r²SCAN gives MoIrO₆ [P2₁/c, #14] a density of 6.27 g/cm³, an energy above competing phases of 123 meV/atom, a cohesive energy of 5.00 eV/atom and a states at Fermi level of 0.15 per eV per atom.
r²SCAN gives Cu2MgO4 [Fd-3m] a density of 5.01 g/cm³, an energy above competing phases of 24 meV/atom and a cohesive energy of 4.25 eV/atom.
r²SCAN gives NiCo₃Cr₆Si₂C₂ [Pmm2, #25] a density of 6.67 g/cm³, an energy above competing phases of 179 meV/atom, a cohesive energy of 4.61 eV/atom and a states at Fermi level of 0.52 per eV per atom.
HSE gives Sr₄Sb₂O₉ [P321, #150] a calculated least direct gap of 4.85 eV.